Computed values

With rev-vdW-DF2//r2SCAN+rVV10, we obtain for the etch step (*O)3Si(OH) + HF(g) + HF(g) → (*O)2SiF(OH) + *OH + HF(g) (HF breaking the Si-O back bond, with a second HF as the proton's relay) on amorphous SiO₂ (4.1 OH/nm²) (at a site where one Si atom starts bonded to O at 1.60, O at 1.63, O at 1.64, O at 1.64 Å, 1.45 nm² cell) (remark: not checked against measurements; one patch of a glass that a learned potential made; one site of one small amorphous model; the surface is metastable, as it has a lower form) a coadsorption energy of the two molecules before reaction (negative = bound) of -1.20 eV.